Computed values

1. CH3CHCHC/Rh(211) adsorption system: rev-vdW-DF2 (remark: this method missed its lab check) formation energy referenced to gas-phase CH4 and H2 2.54 eV